Calculated properties

r2SCAN meta-GGA predicts that La on Si's site near the interface of nitrided SiO2 on the polar faces of 4H-SiC (2.9 Å into the 4H-SiC from interface 1, the Si face, (0001), of 4H-SiC against nitrided SiO2) (remark: one site in one model) has a (0/-1) charge transition level above the VBM of 4H-SiC of 0.83 eV.
rev-vdW-DF2 gives MoF6 on CO-precovered Mo(110) (10.7 CO/nm²) (1.12 nm² cell) a minimum adsorbate–surface F–Mo distance of 2.11 Å and a longest Mo–F bond in the adsorbed species of 2.03 Å.
r²SCAN+rVV10 gives Al,Nb-codoped polar orthorhombic HfO2 (Pca2₁) with 6.25% Al and 6.25% Nb on the cation sites (clamped to the polar phase's (001) plane at 0% biaxial strain, in its own lowest orientation, one quasi-random Hf28Al2Nb2O64 cell) a CN_eff(Al) of 5.7, a mean interatomic distance from Al to its bonded neighbors of 1.960 Å, a CN_eff(Hf) of 6.6, a mean interatomic distance from Hf to its bonded neighbors of 2.124 Å, a CN_eff(Nb) of 6.4 and a mean interatomic distance from Nb to its bonded neighbors of 2.036 Å.
r²SCAN+rVV10 predicts that the reaction Si-O + HCl → Si-Cl + H-O of one molecule with one Si-O bond in vitreous Hf2Si2O5N2 (lowest found in a search over such bonds) (remark: this method missed its lab check on reaction energies; a learned potential made the glass; the search is unsure in glasses with a metal; the attacked bond doesn't fully break) has a product-state energy with the free molecule plus empty glass as the zero of energy (negative = more stable) of -0.20 eV.
r2SCAN meta-GGA predicts that an O atom (of a hydroxyl; neighbours In at 2.24 Å (which has 5 O), In at 2.29 Å (6 O), In at 2.37 Å (6 O); H at 0.982 Å; 0.98 Å from the defect) at interstitial H (charge -1; as a hydroxyl; nearest metals In at 2.4 Å, In at 2.5 Å, In at 2.5 Å, In at 2.9 Å and Ga at 3.2 Å) in amorphous indium-gallium oxide (2:1 In:Ga) (remark: such values missed their lab check; a learned potential made the glass; it may ionize in a larger cell; metals trap two of the electrons, and in HSE06 such forms are almost never as stable as charge +1; includes a lasting rearrangement of the glass; the sign means little, as η is near 1) has a C_Q (e²qQ/h) of ¹⁷O of 4.57 MHz and an asymmetry parameter η of the electric field gradient tensor of 0.95.
HSE06 hybrid DFT gives Be on Mg's site in MgZn3Se4 (P-43m) (an ordered alloy) an only thermodynamically stable charge state of 0.00 e.
r2SCAN meta-GGA predicts that a Si–Si defect pair (SiC–SiC) in 4H-silicon carbide (P63mc, no. 186) (4H polytype, charge +2, Cs symmetry, local vibrational mode: the 2nd highest of 3, mostly of atoms other than the defect's Si, in a phonon gap) (remark: its lab check passed, but had no case like this) has a vibrational frequency in the harmonic approximation of 664 cm^-1 and an ω_harm (defect ²⁸Si → ³⁰Si) of 662 cm^-1.
transition-state theory on r²SCAN+rVV10 predicts that the reaction P(SiH3)3(g) → P(SiH3)2* + SiH3* (dissociative adsorption) at the two atoms of one dimer (bare Si and bare Si) on otherwise Cl-terminated Si(001)-(2×1) (2.36 nm² cell) (remark: this method missed its lab check on barriers) has a common logarithm of the rate coefficient in s⁻¹ for reaction from the adsorbed state at T = 1000 °C of 11.3.
RPBE on rescaled rev-vdW-DF2 geometries gives H absorbed interstitially beneath the Si/Ti mixed-terminated (131) surface of C54-type TiSi2 (axes a < b < c, 1.4 H atoms/nm², most stable site up to 2.15 Å deep) (remark: the same calculation in rev-vdW-DF2 missed its lab check on pure metals) an E_abs = E(host + H) − E(host) − ½ E(H2, gas) of 0.57 eV and an energy referenced to hydrogen adsorbed on the surface of 0.70 eV.
r2SCAN meta-GGA gives an O atom (bonded to 2 In, 1 Ga and 1 Zn; 3.88 Å from the defect) at interstitial H (charge -1; as H on metal; nearest metals In at 1.8 Å, Ga at 2.3 Å, In at 2.9 Å, In at 2.9 Å and In at 3.7 Å) in amorphous In-Ga-Zn-O (In:Ga:Zn = 10:1:1) (remark: such values missed their lab check; a learned potential made the glass; usually not the lowest form at this charge) a C_Q (e²qQ/h) of ¹⁷O of -3.46 MHz and an asymmetry parameter η of the electric field gradient tensor of 0.44.
LAK on r²SCAN geometries predicts that an O atom (neighbours Ga at 1.82 Å (which has 4 O), Zn at 1.94 Å (4 O), In at 2.16 Å (3 O); 3.03 Å from the defect) at an O vacancy (charge +1; the missing O was bonded to 2 In and 1 Zn; nearest metals In at 2.1 Å, Zn at 2.4 Å, Zn at 2.8 Å, Zn at 3.7 Å and Ga at 4.0 Å) in underdense amorphous InGaZnO4 of density 4.75 g/cm³ (remark: not checked against measurements; a learned potential made the glass; this form is never the stable one in HSE06) has an isotropic component of the ¹⁷O hyperfine tensor of -89.0 MHz, a smallest-magnitude principal value of the ¹⁷O hyperfine tensor of -77.0 MHz, an intermediate-magnitude principal value of the ¹⁷O hyperfine tensor of -77.0 MHz and a ¹⁷O HFC tensor principal value of greatest magnitude of -113 MHz.
RPBE//r²SCAN+rVV10 gives the reaction O-H* + TiCl4 → O-TiCl3* + HCl (first ligand exchange) on hydroxylated (0001) surface of hexagonal La2O3 with 10.0 OH groups per nm² (1.20 nm² cell) (remark: not checked against measurements; other bonds change too) an adsorption energy of the reactant before it reacts (negative values mean binding) of -1.67 eV.
RPBE//r²SCAN+rVV10 gives the etch step (*Ge)2(*GeI)GeI + H2O(g) → (*Ge)2GeI(OH) + *GeHI (H2O breaking the Ge-Ge dimer bond) on Ge(100)-(2×1):I with one I on each dimer atom (1.28 nm² cell) (remark: r2SCAN+rVV10 missed its lab check on barriers) an activation energy from the adsorbed state of 2.55 eV, a transition-state energy vs. reactants at infinite separation of 2.57 eV and a backward reaction barrier of 0.65 eV.
B3LYP-D4/C-PCM predicts that the fourth intermediate in the aqueous cleavage of the Si-N bond of Si(NH2)2F-N(SiH3)2 (a cluster model of silicon nitride) by H2PO4⁻ (3 further explicit waters, etchant at 1 mol/L, associative path; at this point: adduct) has a distance between the central Si and the leaving N of 1.982 Å.
r²SCAN + spin-orbit coupling predicts that Nb3B4 (Immm, no. 71) (remark: not checked against measurements) has a λe-ph of 0.349, an electron–phonon transport coupling parameter λtr for current along a of 0.342, a transport e-ph coupling strength in the b direction, λtr,b of 0.367, a transport electron-phonon coupling strength λtr for current along c of 0.366 and an ωln (log-averaged phonon frequency) of 35.8 meV.
G0W0@ωB97X-D3(BJ)//ωB97X-D3(BJ) predicts that gaseous TeH(hmds) (name: (bis(trimethylsilyl)amido)hydridotellurium) (remark: not checked against measurements) has an IE of occupied level 14, numbered from the top with degenerate levels merged of 16.4 eV, an IE of occupied level 15, numbered from the top with degenerate levels merged of 19.3 eV, an IE of occupied level 16, numbered from the top with degenerate levels merged of 21.9 eV, an IE of occupied level 17, numbered from the top with degenerate levels merged of 22.7 eV and an IE of occupied level 18, numbered from the top with degenerate levels merged of 25.3 eV.
RPBE on r²SCAN+rVV10 geometries gives a ferroelectric o-phase (Pca21) Hf0.5Zr0.5O2 (111) layer between two grounded Ru (0001) contacts (6 cation planes thick, ordered alloy, hcp Ru strained to fit the film, abrupt single-domain model, polarization counted from cubic fluorite, with Hf in place of all the outermost cations at its top interface) (remark: not checked against measurements; such voltages were far off in lab checks, mostly with the wrong sign) a built-in potential Vbi (n-type Schottky barrier at the top electrode minus that at the bottom, at D = 0) of -0.09 V.
binary-encounter-Bethe (BEB) theory on G0W0 levels//ωB97X-D3(BJ) gives gaseous MoO(Me-amd) (name: (N,N'-dimethylacetamidinato)oxomolybdenum) (remark: not checked against measurements) a total electron ionization cross section at 50 eV of 21.6 Å², a total electron ionization cross section at 70 eV of 22.9 Å², a total electron ionization cross section at 100 eV of 22.4 Å², a total electron ionization cross section at 200 eV of 18.0 Å², a total electron ionization cross section at 500 eV of 10.7 Å² and a total electron ionization cross section at 1000 eV of 6.51 Å².
r2SCAN meta-GGA predicts that cobalt diffusion along the CSL heterointerface of Cu(111) and β-phase Si3N4(0001) (matched at 9:1 surface cells, rotated by 0°, Si3N4 strained by -0.3% and -0.3%) (remark: this method missed its lab check; an idealized interface) has a substitutional cobalt energy relative to the most stable cobalt state there of 0.00 eV, an energy of the Co_Cu–V_Cu pair relative to the most stable Co state there of 0.78 eV and a relative energy of the Co interstitial or interstitialcy, referenced to the most stable Co state there of 0.51 eV.
TASK on r²SCAN geometries gives CdTe (F-43m) with I on 1.56% of the Te sites (2.3×10²⁰ cm⁻³) (periodic array of neutral dopants, at the undoped r2SCAN+rVV10 lattice, no spin-orbit coupling) (remark: the same calculation in HSE06 missed its lab check) a calculated change in Eg on adding as many electrons to the undoped host in jellium of -0.016 eV, an optical band gap widening (undoped host, same electron concentration, jellium background) of 0.718 eV, a m*_opt (undoped host + jellium, same electron concentration) of 0.296 m0 and an unscreened ħω_p (undoped host, same electron count, jellium background) of 1.02 eV.
binary-encounter-Bethe (BEB) theory on Hartree-Fock orbitals with an ωB97M-V threshold gives gaseous RuCpMe(CO) (name: carbonyl(cyclopentadienyl)(methyl)ruthenium) (remark: not checked against measurements) a total electron ionization cross section at 8 eV of 0.0654 Å² and a total electron ionization cross section at 10 eV of 0.674 Å².
r²SCAN+rVV10//rev-vdW-DF2 predicts that SiF3N(CH3)2 on Si-terminated Mo5Si3(110) (remark: the same calculation in rev-vdW-DF2 missed its lab check) has a chemisorption or physisorption energy (negative if bound) of -0.52 eV and a formation energy relative to CH4(g), NH3(g), SiH4(g), HF(g) and H2(g) of -3.17 eV.
HSE06 hybrid DFT predicts that interstitial Si in BN (F-43m) (in the lowest form on its migration path) (remark: not checked against measurements) has a minimum principal component of the elastic dipole tensor for q = 0 (positive = expansive) of 26.3 eV, a middle principal value of the elastic dipole tensor Pij at q = 0 (positive = expands the crystal) of 39.7 eV and a largest principal value of the elastic dipole tensor in charge state 0 (positive for lattice expansion) of 67.7 eV.
B3LYP-D4/C-PCM gives the first transition structure for solution-phase (water) oxidation of the Ge–Si linkage of Ge(OH)3–SiH3, a cluster model of SiGe, by ClO⁻ (3 further explicit waters, etchant at 1 mol/L, multistep oxidation; at this point: Si-O forms) a distance between the central Ge and the leaving Si of 2.411 Å and an imaginary frequency magnitude of 73 cm^-1.
rev-vdW-DF2 predicts that CH3NC(CH3)N(a) → CH3NC(CH2)N(a) + H(a) on the Al-terminated (100) face of NiAl (remark: this method missed its lab check) has an Ea from the adsorbed reactant of 1.11 eV.
HSE06 hybrid DFT predicts that an O vacancy in amorphous Ga-Zn oxide (Ga:Zn = 1:1) (162-atom sample no. 5, Fermi level at the conduction band minimum, against ½O2) (remark: a learned potential made the glass; not checked against measurements) has a ΔEf of the most stable configuration among the sites, q = +2 of 3.32 eV.
r²SCAN with HSE06 band edges gives Si substituting for Al (SiAl) in AlGa7As8 (F-43m, no. 216) (an ordered alloy) (remark: this method missed its lab check) a q_max (stable charge states) of 1 e and a lowest stable charge state of 0.00 e.
HSE06 hybrid DFT gives Hg substituting for Si (HgSi) in zinc-blende SiGe (an ordered alloy, charge 0, spin 1, about C3v symmetry, nucleus: Si with 4 Ge at 2.36 to 2.41 Å, 2.36 Å from the atom with the most spin, mean of 3 alike) (remark: the ground state is unsure; the isotropic part lacks core polarization) a ²⁹Si isotropic hf coupling (Axx + Ayy + Azz)/3 of 3.85 MHz and an axial spin-dipolar term b of the ²⁹Si A-tensor (A∥ = a_iso + 2b) of -0.59 MHz.
LAK on r²SCAN geometries predicts that AlP (space group F-43m) doped with 3.8×10²⁰ cm⁻³ Ge occupying 1.56% of the Al sublattice (periodic array of neutral dopants, at the undoped r2SCAN lattice, no spin-orbit coupling) (remark: the same calculation in HSE06 missed its lab check; dopant states pin the Fermi level, so the carrier count is an estimate) has a calculated energy gap change due to doping, between the band edges of host character of -0.006 eV.
PBEsol on r²SCAN geometries predicts that Mo substituting for Si (MoSi) in ZrSi2 (zirconium disilicide) (Cmcm, no. 63) (the lowest of the inequivalent sites, rich limits set by the pure elements or spontaneous vacancies, ignoring other compounds) (remark: not checked against measurements) has a Mo impurity formation energy in the Zr-rich limit, referenced to bulk Mo of 0.93 eV and a Mo impurity formation energy in the Si-rich limit, referenced to bulk Mo of 2.07 eV.
PBE0-D3(BJ)//ωB97X-D3(BJ) gives the gas-phase ion-pair formation e⁻ + CoCp(C4H6) → CoCp⁻ + 1,3-C4H6⁺ + e⁻ (ligand: butadiene) (remark: not checked against measurements; the double hybrid and the other functionals disagree; a structure keeps a stray imaginary mode) a thermodynamic threshold (T = 0 K) of 10.20 eV.
DD-PBE0 on HSE06 geometries predicts that a Hf–Ge defect pair (HfZr–GeZr) in m-zirconia (charge +1, spin 1/2, about C1 symmetry, nucleus: Ge with 6 O at 1.85 to 2.15 Å, part of the defect, 2.88 Å from the atom with the most spin) has a CQ(⁷³Ge) of -21.5 MHz and an integrated spin magnetization in the atom's Voronoi volume of -0.003 electrons.